Formula & Case & Method & Remark & IR intensity per cell from the dynamic dipole normal to the surface [km/mol] \\
\hline
(101) surface of low cristobalite (SiO2) carrying 2.4 Me3SiO and 2.4 OH groups per nm² & band of the antisymmetric C-H stretch of CH3 bonded to Si (6 modes per cell) at the reacting site before the step O-H* + HfCl4 → O-HfCl3* + HCl, 1.6 nm² cell & rev-vdW-DF2 & not checked against measurements; one of several forms of this termination & 8.3 \\